Computed values

Compound  Space group  Case  Method  Remark  Zero-phonon line energy E$_{ZPL}$ for capture of a hole by the defect with charge 0 [eV]  Relaxation energy for hole capture in charge state 0 [eV]  avg. phonon energy (h⁺ capture at q = 0) [meV]  S (Huang–Rhys, lower bound) for h⁺ capture at q = 0  Classical hole capture barrier (q = 0) [eV]  Peak emission energy E$_{em}$ for hole capture at charge 0 (if radiative) [eV]
tetragonal LaNbO$_4$  I4$_1$/a, No. 88  zirconium replacing lanthanum (ZrLa)  r2SCAN with HSE06 band edges  further charges may be stable  4.63  0.89  78  11.3  3.96  3.75